compound & symmetry & method & theoretical min. direct gap (G0W0, incl. SOC) [eV] & theoretical minimum direct gap minus fundamental gap from G0W0 with spin-orbit coupling [eV] \\
\hline
AgIn3As2Se2 & Fmm2 & G0W0@r2SCAN (with r2SCAN's spin-orbit coupling added) & 0.32 & 0.00 \\
skippenite (Bi2TeSe2) & R-3m & G0W0@r2SCAN (with r2SCAN's spin-orbit coupling added) & 0.23 & 0.00 \\
Bi3O2Se3 & I4/mmm & G0W0@r2SCAN (with r2SCAN's spin-orbit coupling added) & 0.57 & 0.00 \\
Cd2Zn2Te3Se & C2 & G0W0@r2SCAN (with r2SCAN's spin-orbit coupling added) & 1.77 & 0.00 \\
Li2CaSiSe4 & I-42m & G0W0@r2SCAN (with r2SCAN's spin-orbit coupling added) & 3.60 & 0.00 \\
Zn3BeS4 & I-42m & G0W0@r2SCAN (with r2SCAN's spin-orbit coupling added) & 4.45 & 0.00 \\
MgZn2Se3 & Cc & G0W0@r2SCAN (with r2SCAN's spin-orbit coupling added) & 3.15 & 0.00 \\
Cd2AuGaSe2S2 & Cm & G0W0@r2SCAN (with r2SCAN's spin-orbit coupling added) & 0.57 & 0.00 \\
CaTiGeO5 & C2/c & G0W0@r2SCAN (with r2SCAN's spin-orbit coupling added) & 5.06 & 0.05 \\
Ge4SiSe6 & Cc & G0W0@r2SCAN (with r2SCAN's spin-orbit coupling added) & 1.92 & 0.14 \\
NaLiZnTe2 & P3m1 & G0W0@r2SCAN (with r2SCAN's spin-orbit coupling added) & 2.18 & 0.00 \\
SrZn(SO3)2 & P21/c & G0W0@r2SCAN (with r2SCAN's spin-orbit coupling added) & 8.36 & 0.00 \\
Na2MgHfO4 & P2/m & G0W0@r2SCAN (with r2SCAN's spin-orbit coupling added) & 6.86 & 0.00 \\
In2Ti2O7 & C2/m & G0W0@r2SCAN (with r2SCAN's spin-orbit coupling added) & 5.22 & 0.00 \\
AgIrS2 & P21/m & G0W0@r2SCAN (with r2SCAN's spin-orbit coupling added) & 1.78 & 0.22 \\
Ga3AlP4 & I-42m & G0W0@r2SCAN (with r2SCAN's spin-orbit coupling added) & 2.47 & 0.04 \\
SrMg2Ga2N4 & Cm & G0W0@r2SCAN (with r2SCAN's spin-orbit coupling added) & 3.33 & 0.00 \\
CdSnAsP & Cc & G0W0@r2SCAN (with r2SCAN's spin-orbit coupling added) & 0.61 & 0.00 \\
4H-stannic selenide & - & G0W0@r2SCAN (with r2SCAN's spin-orbit coupling added) & 1.20 & 0.33 \\
Ag2HgSiTeSe3 & Cm & G0W0@r2SCAN (with r2SCAN's spin-orbit coupling added) & 0.86 & 0.00 \\
CdAu2GeSe2S2 & C2 & G0W0@r2SCAN (with r2SCAN's spin-orbit coupling added) & 2.85 & 0.24 \\
YScSe3 & Cmcm & G0W0@r2SCAN (with r2SCAN's spin-orbit coupling added) & 1.80 & 0.50 \\
La3BiO7 & Cmcm & G0W0@r2SCAN (with r2SCAN's spin-orbit coupling added) & 3.54 & 0.28 \\
Ag2BeSiTe4 & I-42m & G0W0@r2SCAN (with r2SCAN's spin-orbit coupling added) & 0.90 & 0.06 \\